Simulation summary

## hexagonal moly disilicide [#180], cleavage fracture on (0001) planes, C40 crystal, both fracture surfaces (Mo+Si)-terminated, layer spacing 2.19 Å at the cleavage plane
r2SCAN results
remark: treated as a metal, though r2SCAN gives it a small gap
density of broken bonds: 33.0 per nm²
longitudinal elastic stiffness along the plane's normal: 448 GPa